formula, symmetry, case, method, remark, result
one Br-for-Al substitution 2.9 Å deep in NiAl(100) with Al termination, -, -, r²SCAN+rVV10 on rescaled rev-vdW-DF2 geometries, "the same calculation in rev-vdW-DF2 missed its lab check on pure metals; the clean slab may be magnetic; run without spin, though it may be magnetic", "Br-for-Al substitutional energy with μ(Br) = E(HBr, gas) − ½E(H2, gas) and μ(Al) = E(solid Al) per atom 4.75 eV"
hydroxylated m-HfO2(-111) slab carrying 2.3 terminal OH and 2.3 bridging OH groups per square nanometre, -, "reaction O-H* + SiBr4 → O-SiBr3* + HBr (first ligand exchange), calculated in a cell of 1.31 square nanometers", transition-state theory on RPBE//r²SCAN+rVV10, r2SCAN+rVV10 missed its lab check on barriers; a higher saddle may lie on the way; a lower path may exist, "log_10 r for barrier crossing from the gas phase (r in s⁻¹ per unoccupied site, p = 1 Torr, T = 300 °C) -14.1; log_10 r for barrier crossing from the gas phase (r in s⁻¹ per unoccupied site, p = 1 Torr, T = 400 °C) -11.9"
IrO2, P42/mnm, "Ta in solid solution, element-rich limits at μi = μi(pure element) or where a vacancy formation energy reaches zero, other compounds neglected", PBEsol on r²SCAN geometries, the same calculation in r2SCAN missed its lab check; this route is in doubt, "activation energy for Ir-vacancy-mediated diffusion at equilibrium under Ir-rich conditions, referenced to the most stable site 7.34 eV; activation energy for Ir-vacancy-mediated diffusion at equilibrium under O-rich conditions, referenced to the most stable site 4.68 eV"
amorphous In-Ga oxide (In:Ga = 1:5), -, "Ga atom (bonded to 4 O; 3.65 Å from the defect) at an O vacancy (charge 0; the missing O was bonded to 3 Ga; nearest metals Ga at 1.5 Å, Ga at 1.7 Å, Ga at 1.9 Å, Ga at 3.6 Å and Ga at 3.6 Å)", DFT (r2SCAN), such values missed their lab check; a learned potential made the glass, NQCC C_Q for Ga-71 18.3 MHz; asymmetry parameter of the nuclear quadrupole interaction 0.52
"Ge(110), with one H on each top Ge atom", -, "etch step F2(g) → F (on a further Ge) + F (on a further H), with the surface's Ge-Ge and Ge-H parted, which frees HF, with the surface's Ge-Ge formed (the first reaction of F2 near the Ge-Ge back bond of (*Ge)(*GeH)GeF2; once the site has reacted with 1 HF), 1.36 nm² cell", r²SCAN+rVV10, -, zero-point energy term in the adsorption energy of the pre-reaction complex 0.01 eV; ΔE_ZPE for forming the product from the separated reactants 0.06 eV
fourth transition state (TS4) of HF attack on the Si-N bond of the silicon nitride model cluster SiF3-N(SiH3)2 in water, -, "6 further explicit waters, etchant at 1 mol/L, associative path; at this point: H transfer", B3LYP-D4/C-PCM, -, Si(central)–N(leaving) bond length 2.025 Å; absolute value of the imaginary frequency 416 cm⁻¹
4H-CSi, -, "nitrogen–oxygen defect pair (N_{C}–O_{C}), h and k C sites, moment 1 μB for q = 0 and 0 μB for q = -1, metastable structure for q = -1", hybrid DFT (HSE06), one charge is never the lowest (negative U), mass-weighted displacement ΔQ between charge states 0 and -1 2.48 amu^½ Å; peak atomic displacement for the 0/-1 charge-state pair 0.29 Å
reaction Ni(tmeda)Cl2* → NiCl2* + tmeda* on Ni/Si-terminated NiSi(111) precovered with 5.2 Cl per nm², -, "1.54 nm² cell, tmeda: tetramethylethylenediamine", harmonic transition-state theory on r²SCAN+rVV10//rev-vdW-DF2, "the same calculation in rev-vdW-DF2 missed its lab check on clean surfaces' barriers; the layer rearranges into a higher form than its reference, and a lower one may exist; the search may have missed a lower arrangement of the layer; the path may rise further; only an estimate, as no saddle converged; may be too fast, as any rise to the separated fragments isn't counted; may be bound too weakly, as this method favours another spin", log10 k_fwd (s⁻¹) at 200 °C 12.9; log10 k_fwd (s⁻¹) at 300 °C 12.7; log10 k_fwd (s⁻¹) at 400 °C 12.6
amorphous Ga-Zn oxide (Ga:Zn = 2:1), -, "O atom (bonded to 2 Ga and 1 Zn; 3.01 Å from the defect) at interstitial H (charge -1; as H on metal; nearest metals Zn at 1.6 Å, Zn at 1.7 Å, Zn at 2.8 Å, Ga at 3.0 Å and Zn at 3.1 Å)", DFT (r2SCAN), "not checked against measurements; a learned potential made the glass; usually not the lowest form at this charge; without the cell's charged background, about 0.2 eV higher per unit of positive charge; with the core hole its sign may differ", "initial-state O 1s core-level binding energy shift relative to the O average in the defect-free film -0.11 eV; O 1s BE shift (initial state only, same atom, defective minus pristine) -0.14 eV"
"MeOH adsorbed on bare tetragonal W2N(001), of the β-Mo2N type", -, "adsorbed without dissociation, 0.68/nm²", r²SCAN+rVV10, "the surface is metastable, as it has a lower form", deformation energy of the surface 0.07 eV; adsorbate deformation energy 0.03 eV; interaction energy between the distorted adsorbate and distorted surface -1.35 eV; nonlocal vdW term of the adsorption energy -0.25 eV; ZPE change on adsorption 0.06 eV; highest-frequency harmonic mode of the adsorbate 3629 cm⁻¹
InP, F-43m, "interstitial H at the In core of the perfect 60° dislocation, Burgers vector 1/2⟨110⟩, line along ⟨110⟩, glide plane (111), core structure: glide set, with a 5/7 ring and a single period, one defect per 16.7 Å of line", DFT (r2SCAN), -, "H nearest-neighbour distance at the dislocation core (q = +1) 1.43 Å; Löwdin charge on H at the dislocation core in charge state +1 0.01 e; distance from the dislocation core center to the most stable site, q = +1 3.1 Å; Voronoi excess volume, before segregation, of its most favourable core site at charge +1 7.9 %"
bare Mo(110) surface, -, "band of the in-plane vibration of H bonded to three Mo (mixed with the up-and-down vibration of H bonded to three Mo; the higher in wavenumber of 2 such; one mode per cell) at the reacting site after the step aniline → NHPh* + H* (aniline dissociates at a bond to H), cell covering 1.1 square nanometres", r²SCAN+rVV10, the product may have lower forms, proportion of the band due to the named motion 67 %
PtAl2, Fm-3m, "free-standing 2.92 nm thick (110) film, 14 atomic layers, 300 K, current along [1-10]", PBEsol on rescaled r²SCAN geometries, not checked against measurements, "Sharvin conductance per unit width 26.2 G₀/nm; G_ballistic/A 0.696 ×10¹⁵ S/m²; conductance per unit cross section relative to bulk in the ballistic limit 0.782; relative conductivity σ/σ_bulk (constant-τ approximation, same τ for both) 0.637"
SiH2Cl2* → SiHCl2* + H* on Si-terminated PtSi(011) (b < a < c) with 17.7 Pt nm⁻² preadsorbed, -, 1.58 nm² of surface per periodic cell, r²SCAN+rVV10//rev-vdW-DF2, the same calculation in rev-vdW-DF2 missed its lab check on clean surfaces' barriers; an adsorbed state may be short-lived, reverse Ea relative to isolated adsorbed products 1.37 eV
V at the Cu(111)/TaN(0001) coincidence interface with N-terminated WC-type TaN, -, "solute coverage 1 atom per 0.66 nm², 4:3 coincidence cell, 30° rotation, TaN strained -0.6% and -0.6%", DFT (r2SCAN), "this method missed its lab check; an idealized interface, with no sites tried inside the TaN; the two sides sheared, so it depends on the coverage; the fracture surfaces are metastable", "ΔW_sep per solute atom (Rice-Wang), solute on the TaN fracture surface, negative for embrittlement -1.01 eV; shift in the work of separation per unit interface area due to segregation, for cleavage leaving the solute on TaN -0.24 J m⁻²"
pristine Ag(111), -, "ordered monolayer of the thiol C7H8S (R-SH → RS* + ½ H2, R = benzyl), 3.97 molecules/nm², 2 per cell", r²SCAN+rVV10 on rev-vdW-DF2 geometries, this kind of calculation missed its lab check; without the metal adatoms that real thiolates bind; such changes were mostly too negative, work function change upon coating -0.53 eV
amorphous indium gallium zinc oxide with an atomic ratio of In:Ga:Zn = 1:4:1, -, "Ga atom (bonded to 5 O; to 6 O without the defect; 3.35 Å from the defect) at interstitial H (charge -1; as a hydroxyl; nearest metals Ga at 2.4 Å, Ga at 2.5 Å, Ga at 2.6 Å, Ga at 3.0 Å and In at 3.1 Å)", LAK on r²SCAN geometries, "such values missed their lab check; a learned potential made the glass; metals trap two of the electrons, and in HSE06 such forms are almost never as stable as charge +1", NQCC C_Q for Ga-71 22.8 MHz
amorphous Ga2O3, -, "H atom (neighbours Ga at 1.65 Å (which has 4 O), Ga at 1.80 Å (5 O); nearest O at 2.23 and 2.36 Å) at interstitial H (charge -1; as H on metal; nearest metals Ga at 1.7 Å, Ga at 1.8 Å, Ga at 2.6 Å, Ga at 2.9 Å and Ga at 3.2 Å)", LAK on r²SCAN geometries, "such values missed their lab check, which had only other elements; a learned potential made the glass; usually not the lowest form at this charge", ²H quadrupolar coupling constant (C_Q) 0.085 MHz; asymmetry parameter of the nuclear quadrupole interaction 0.03
amorphous In-Ga-Zn oxide (In:Ga:Zn = 4:1:1), -, "O atom (bonded to 2 In and 1 Ga; 2.86 Å from the defect) at interstitial H (charge +1; as a hydroxyl; nearest metals Zn at 2.4 Å, Zn at 2.5 Å, In at 2.6 Å, Ga at 2.6 Å and Ga at 2.8 Å)", DFT (r2SCAN), such values missed their lab check; a learned potential made the glass, ¹⁷O QCC (C_Q) 4.35 MHz; asymmetry parameter of the nuclear quadrupole interaction 0.72
"F-covered GaAs(110) at a coverage of 13.3 F atoms/nm², starting from the clean surface", -, "removal of one surface atom as GaF(g), simulation cell with a 1.35 nm² cross-section parallel to the surface", RPBE//r²SCAN+rVV10, "not checked against measurements; a rebuilt layer, which a real surface needn't reach; an upper bound", "lowest removal energy found among the sites, with any ligands supplied by the surface 3.23 eV"
HfO4Zr, Pc, "aluminum–hydrogen defect pair (Al_{Zr}–H_{i}), polar orthorhombic phase, Hf and Zr in alternate (001) planes, charge +1, spin 1/2, about C1 symmetry, nucleus: O with 1 Zr at 2.04 Å, 1 Hf at 2.11 Å and 1 O at 2.28 Å, with the most spin", hybrid DFT (HSE06), "a lower, rearranged state exists", integrated p spin density inside the atomic PAW sphere 0.523 electrons
amorphous indium zinc oxide with an atomic In:Zn ratio of 5:1, -, "O atom (bonded to 3 In; 2.61 Å from the defect) at interstitial H (charge +1; as a hydroxyl; nearest metals In at 2.6 Å, In at 2.7 Å, In at 2.7 Å, In at 2.8 Å and In at 2.8 Å)", DFT (r2SCAN), "not checked against measurements; a learned potential made the glass; without the cell's charged background, about 0.2 eV higher per unit of positive charge; with the core hole its sign may differ", "initial-state O 1s core-level binding energy shift relative to the O average in the defect-free film -0.26 eV; O 1s BE shift (initial state only, same atom, defective minus pristine) 0.05 eV"
"ZnTe:I (F-43m, [I] = 1.1×10²¹ cm⁻³, 6.25% of the Te sublattice)", -, "periodically repeated neutral impurity, at the pure host's r2SCAN+rVV10 lattice constants, SOC not included", DFT (r2SCAN), not checked against measurements; the sampled k-points may miss some valleys, εF − εc 0.709 eV
"one H2S molecule + free-standing holey graphene (ten-atom vacancy of two fused rings, 8 rim atoms each decorated with a single H)", -, -, r²SCAN+rVV10, r2SCAN+rVV10 missed its lab check on the few such cases measured; a lower path may be missing, permeation TS energy (gas-phase reference) 0.35 eV; Ea for membrane permeation (from the physisorbed state) 0.62 eV